DFT results

## pristine Ni(111), ordered monolayer of the alkyne C10H18 (R-C≡CH → RCC* + ½ H2, R = octyl), molecules packed at 4.81 per nm², 1 to a cell
r2SCAN+rVV10 on rev-vdW-DF2 geometries results
remark: not checked against measurements; uncertain by about 0.2 μB
m_spin(coated FM slab) − m_spin(uncoated FM slab): -1.0 μB per molecule